Computed values

α-V2O5 (Pmmn) was studied in PBE, where its hole mass (harmonic mean over directions) equals 3.344 m_e.

Within LDA, yttrium scandium indium nitride (YSc6InN8) (C2/m) (remark: doubtful: the gap is so narrow that the bands may be inverted) is found to have a hole mass (harmonic mean over directions) of 0.378 m_e.

Within vdW-DF-cx, CsRbGe2Br6 (P4/mmm) (cell parameters taken from CsRbSn2Br6) is found to have a hole mass (harmonic mean over directions) of 0.183 m_e.

Within r2SCAN, cubic ZrO2 (Fm-3m) is found to have a hole mass (harmonic mean over directions) of 0.706 m_e, a shear modulus (Hill average) of 114.1 GPa, a Young's modulus (Hill average) of 298.2 GPa, an elastic constant C11 of 556.1 GPa and an elastic constant C12 of 107.6 GPa. Experimentally, ZrO2 (Fm-3m) has a Young's modulus of 200 GPa (cubic, ceramic, 293 K), a C11 of 410 GPa (cubic, single crystal) and a C12 of 110 GPa (cubic, single crystal). Experimentally, ZrO2 (monoclinic, P21/c) has a shear modulus of 96 GPa (polycrystal, 298 K).

Within LDA, tin molybdenum oxide (SnMoO5) (P21/m) (ε_biax = +1.6% in the (001) plane, all other strains zero) (remark: doubtful) is found to have a hole mass (harmonic mean over directions) of 3.500 m_e.

Within optB88-vdW, ScBN2 (Pmmn) (cell parameters taken from AlBN2) is found to have a hole mass (harmonic mean over directions) of 0.755 m_e.

Within LDA (VWN), tin selenide (SnSe) (Cmcm) (remark: doubtful) is found to have a hole mass (harmonic mean over directions) of 0.125 m_e. Experiment gives SnSe (orthorhombic, distorted NaCl, Pnma) a hole mass of 0.15 m_e.

Within PBEsol, ZnCdSn2O6 (R3) is found to have a hole mass (harmonic mean over directions) of 2.638 m_e.

Within PBEsol+D3(BJ), Ge3Si3N8 (C2) (remark: doubtful) is found to have a hole mass (harmonic mean over directions) of 1.450 m_e.

Within PBEsol, ordered In0.5Al1.5O3 (Cm) (cell parameters taken from InGa3O6) (remark: doubtful) is found to have a hole mass (harmonic mean over directions) of 1.013 m_e.

Within PBEsol, sodium lithium manganese oxide (NaLiMn3O6) (C2) (remark: doubtful: the gap is so narrow that the bands may be inverted) is found to have a hole mass (harmonic mean over directions) of 5.353 m_e.

Within WC, magnesium zinc sulfide (Mg6ZnS7) (R-3m) is found to have a hole mass (harmonic mean over directions) of 0.881 m_e.

Within rev-vdW-DF2, 3C-SiC (F-43m) is found to have a hole mass (harmonic mean over directions) of 0.498 m_e. Measurements on it find a hole mass of 0.45 m_e (3C).

layered Li2MnO3 (C2/m) (+3% biaxial strain in the (001) plane, other dimensions held) was studied in LDA (remark: doubtful), where its hole mass (harmonic mean over directions) equals 2.876 m_e.

cadmium mercury sulfide (Cd5HgS6) (P3m1) (under +2.25% shear between [0001] and [11-20]) was studied in LDA, where its hole mass (harmonic mean over directions) equals 0.217 m_e, its energy relative to the unstrained cell equals 0.581 meV/atom and its shear stress equals 0.337 GPa.

Within PBE, RbOH (Cmcm) (+1% biaxial strain in the (001) plane) (remark: doubtful) is found to have a hole mass (harmonic mean over directions) of 2.113 m_e.

Within PBEsol, cesium rubidium calcium chloride (CsRbCa2Cl6) (P4/mmm) (remark: doubtful) is found to have a hole mass (harmonic mean over directions) of 1.754 m_e.

lead aluminum bismuth oxide (Pb2AlBiO6) (Fm-3m) (at a pressure of 4 GPa) was studied in r2SCAN (remark: doubtful), where its hole mass (harmonic mean over directions) equals 0.851 m_e.

lead zirconium oxide (PbZrO3) (P4mm) was studied in PBEsol, where its hole mass (harmonic mean over directions) equals 0.550 m_e.

LaYH6O6 (P-6) (ε_biax = +2.4% in the (0001) plane, all other strains zero) was studied in MS2, where its hole mass (harmonic mean over directions) equals 1.091 m_e, its energy relative to the unstrained cell equals 3.332 meV/atom and its mean in-plane stress, positive in tension equals 3.013 GPa.

KNaSbNbO6 (F-43m) was studied in PBE (remark: doubtful), where its hole mass (harmonic mean over directions) equals 1.457 m_e.

Within r2SCAN, In2AlP2As (P3m1) (+1.5% biaxial strain in the (0001) plane) is found to have a hole mass (harmonic mean over directions) of 0.220 m_e.

Within r2SCAN, a sheet of ZrPtS2Se2 is found to have a hole mass (harmonic mean over directions) of 0.706 m_e.

CeOSe (F-43m) was studied in AM05, where its hole mass (harmonic mean over directions) equals 1.162 m_e.